{"formula": "Ca₂PoTe", "sg": "P4/mmm, No. 123", "xc": "r²SCAN+D4", "energy of mixing from CaPo and CaTe in the Fm-3m structure [meV/atom]": 5.514}